Calculations on an O atom (bonded to 1 In, 2 Ga and 1 Zn; 2.88 Å from the defect) at interstitial H (charge -1; as H on metal; nearest metals Zn at 1.6 Å, In at 2.1 Å, Ga at 2.3 Å, Ga at 2.9 Å and Ga at 3.0 Å) in amorphous InGaZnO4 (cooled at 270 K/ps) with HSE06 on r2SCAN geometries (remark: such values missed their lab check; a learned potential made the glass; usually not the lowest form at this charge) yield a ¹⁷O QCC (C_Q) of -3.25 MHz.